DFT results

baddeleyite-type hafnia, complex of a Mg substitutional on Hf and a Ta substitutional on Hf, charge -2, spin 1/2, about C1 symmetry, nucleus: Hf with 7 O at 2.05 to 2.24 Å, 3.43 Å from the atom with the most spin by DD-PBE0 on HSE06 geometries → N↑ − N↓ in the atom's Voronoi cell 0.008 electrons
4H-silicon carbide, complex of a F substitutional on C and a Ga substitutional on Si, 4H polytype, charge +1, spin 1/2, on the hexagonal site of Si and the quasi-cubic site of C, about C1 symmetry, nucleus: Si with 3 C at 1.85 to 1.86 Å, with the most spin by r²SCAN on HSE06 geometries (remark: this charge is never the stable one) → N↑ − N↓ in the atom's Voronoi cell 0.407 electrons
silicon (Si), complex of a substitutional Sb dopant and a substitutional Te dopant, charge 0, spin 1/2, about C3v symmetry, nucleus: Si with 4 Si at 2.36 Å, 4.46 Å from the atom with the most spin, mean of 3 alike by PBEsol on HSE06 geometries (remark: the cell is far too small for this state) → N↑ − N↓ in the atom's Voronoi cell 0.003 electrons